Computed values

## chalcopyrite GaCuS2 in I-42d, No. 122, biaxial ε∥ = -1.5%, (001) plane
HSE06 hybrid DFT results
strain normal to the (001) plane: 1.709 %